Calculated properties

With r2SCAN+rVV10, we obtain for C12H24N2O6S2V (P1) a formation energy of -0.47 eV per atom.
Calculations on CuMo6Te6 (C2/m) with r2SCAN+rVV10 yield a formation energy of -0.22 eV per atom.